r2SCAN+rVV10 predicts that VAgP2S6 (#1) has a density of 3.37 g/cm^3, a decomposition energy ΔE_d (compound minus competing phases) of 5 meV/atom and an atomization energy per atom of 3.89 eV/atom.
r²SCAN predicts that V7Ta3Si6 (#189) has a density of 7.97 g/cm^3, a decomposition energy ΔE_d (compound minus competing phases) of 21 meV/atom, an atomization energy per atom of 5.91 eV/atom and a DOS at the Fermi level of 0.54 per eV per atom.
r2SCAN+rVV10 predicts that Si2Se (#74) has a density of 3.27 g/cm^3, a decomposition energy ΔE_d (compound minus competing phases) of 146 meV/atom and an atomization energy per atom of 4.22 eV/atom.
r²SCAN gives alpha-VSr2O4 (#139) a density of 5.27 g/cm^3, a decomposition energy ΔE_d (compound minus competing phases) of -8 meV/atom, an atomization energy per atom of 5.85 eV/atom and a DOS at the Fermi level of 0.26 per eV per atom.
r²SCAN predicts that SnZrCu2 (#225) has a density of 8.52 g/cm^3, a decomposition energy ΔE_d (compound minus competing phases) of 159 meV/atom, an atomization energy per atom of 4.35 eV/atom and a DOS at the Fermi level of 0.38 per eV per atom.
r²SCAN gives Sc3MgCo2 (R-3m) a density of 4.24 g/cm^3, a decomposition energy ΔE_d (compound minus competing phases) of 231 meV/atom, an atomization energy per atom of 3.90 eV/atom and a DOS at the Fermi level of 0.52 per eV per atom.
r²SCAN gives CaNi2SiP (I4mm) a density of 4.95 g/cm^3, a decomposition energy ΔE_d (compound minus competing phases) of 24 meV/atom, an atomization energy per atom of 4.70 eV/atom and a DOS at the Fermi level of 0.57 per eV per atom.
r²SCAN predicts that MnGa4 (Im-3m) has a density of 6.42 g/cm^3, a decomposition energy ΔE_d (compound minus competing phases) of -36 meV/atom, an atomization energy per atom of 3.06 eV/atom and a DOS at the Fermi level of 0.22 per eV per atom.
Measurements on FeGe2 (I4/mcm) find a density of 7.7 g/cm³ (tetragonal). r²SCAN gives CuAl2-type FeGe2 a density of 7.77 g/cm^3, a decomposition energy ΔE_d (compound minus competing phases) of 130 meV/atom, an atomization energy per atom of 4.05 eV/atom and a DOS at the Fermi level of 0.15 per eV per atom.
r2SCAN+rVV10 gives Heusler GaNbCo2 a density of 9.04 g/cm^3, a decomposition energy ΔE_d (compound minus competing phases) of -108 meV/atom, an atomization energy per atom of 5.28 eV/atom and a DOS at the Fermi level of 0.20 per eV per atom.
r²SCAN gives NbBi6O12 (#148) a density of 8.78 g/cm^3, a decomposition energy ΔE_d (compound minus competing phases) of 47 meV/atom, an atomization energy per atom of 4.39 eV/atom and a DOS at the Fermi level of 0.50 per eV per atom.
r²SCAN predicts that KCaCO3F (#187) has a density of 2.64 g/cm^3, a decomposition energy ΔE_d (compound minus competing phases) of 0 meV/atom and an atomization energy per atom of 5.47 eV/atom.
r²SCAN predicts that In3YN4 (#8) has a density of 6.26 g/cm^3, a decomposition energy ΔE_d (compound minus competing phases) of 80 meV/atom and an atomization energy per atom of 4.29 eV/atom.
r²SCAN gives CaRu2B2 (Fddd) (no spin) a density of 6.06 g/cm^3, an atomization energy per atom of 5.80 eV/atom and a DOS at the Fermi level of 0.489 per eV per atom.
r²SCAN gives K2GeTeO6 (R3) a density of 4.36 g/cm^3 and an atomization energy per atom of 4.14 eV/atom.
MS2 gives Al2Pd (#225) a density of 5.19 g/cm^3 and a DOS at the Fermi level of 0.38 per eV per atom.
r²SCAN gives Mn6NiPdN2 (P4/mmm) a density of 7.15 g/cm^3, a decomposition energy ΔE_d (compound minus competing phases) of 27 meV/atom, an atomization energy per atom of 4.22 eV/atom and a DOS at the Fermi level of 0.45 per eV per atom.
r²SCAN predicts that MgSiAsP (I212121) has a density of 2.98 g/cm^3, a decomposition energy ΔE_d (compound minus competing phases) of 5 meV/atom and an atomization energy per atom of 3.63 eV/atom.
r²SCAN gives PaNiP (P63/mmc) a density of 10.62 g/cm^3, a decomposition energy ΔE_d (compound minus competing phases) of 9 meV/atom, an atomization energy per atom of 5.93 eV/atom and a DOS at the Fermi level of 0.34 per eV per atom.
r2SCAN+rVV10 predicts that Th2Rb2Te5 (#64) has a density of 6.33 g/cm^3, a decomposition energy ΔE_d (compound minus competing phases) of -4 meV/atom and an atomization energy per atom of 4.44 eV/atom.
r²SCAN predicts that NbTi2C (#12) has a density of 5.83 g/cm^3, a decomposition energy ΔE_d (compound minus competing phases) of 80 meV/atom, an atomization energy per atom of 6.34 eV/atom and a DOS at the Fermi level of 0.82 per eV per atom.
As measured, RuSi (Pm-3m) has a density of 8.5 g/cm³ (β, B2). r²SCAN predicts that B2 RuSi has a density of 8.67 g/cm^3, a decomposition energy ΔE_d (compound minus competing phases) of 10 meV/atom, an atomization energy per atom of 6.13 eV/atom and a DOS at the Fermi level of 0.12 per eV per atom.
r²SCAN gives ZnMn3N antiperovskite a density of 6.59 g/cm^3, a decomposition energy ΔE_d (compound minus competing phases) of -19 meV/atom and a DOS at the Fermi level of 0.54 per eV per atom.
GGA-PBEsol predicts that Sr3Ta2O7 (I4/mmm) has a density of 7.41 g/cm^3 and a DOS at the Fermi level of 0.20 per eV per atom.
r²SCAN gives cubic perovskite NiCaH3 a density of 3.94 g/cm^3, a decomposition energy ΔE_d (compound minus competing phases) of -22 meV/atom, an atomization energy per atom of 3.27 eV/atom and a DOS at the Fermi level of 0.16 per eV per atom.
r²SCAN gives Ni9Na5O16 (#10) a density of 5.01 g/cm^3, a decomposition energy ΔE_d (compound minus competing phases) of 29 meV/atom, an atomization energy per atom of 4.37 eV/atom and a DOS at the Fermi level of 0.12 per eV per atom.
r²SCAN predicts that Ta3Zr2Ge4 (#62) has a density of 10.78 g/cm^3, a decomposition energy ΔE_d (compound minus competing phases) of -52 meV/atom, an atomization energy per atom of 6.32 eV/atom and a DOS at the Fermi level of 0.40 per eV per atom.
r²SCAN predicts that Li2AgF5 (C2/m) has a density of 3.33 g/cm^3, a decomposition energy ΔE_d (compound minus competing phases) of 119 meV/atom and an atomization energy per atom of 3.38 eV/atom.
r2SCAN+U gives V2LiO5 (#31) a density of 3.32 g/cm^3 and a decomposition energy ΔE_d (compound minus competing phases) of 52 meV/atom.
Experimentally, MoB (Cmcm) has a density of 8.4 g/cm³ (β). r²SCAN gives β-MoB (Cmcm) a density of 8.61 g/cm^3, a decomposition energy ΔE_d (compound minus competing phases) of 12 meV/atom, an atomization energy per atom of 6.42 eV/atom and a DOS at the Fermi level of 0.43 per eV per atom.
r²SCAN gives GaPdEr (#62) a density of 10.00 g/cm^3, a decomposition energy ΔE_d (compound minus competing phases) of -40 meV/atom and a DOS at the Fermi level of 0.52 per eV per atom.
r²SCAN gives Ru2YB2 (#70) a density of 7.28 g/cm^3, a decomposition energy ΔE_d (compound minus competing phases) of -47 meV/atom, an atomization energy per atom of 6.43 eV/atom and a DOS at the Fermi level of 0.26 per eV per atom.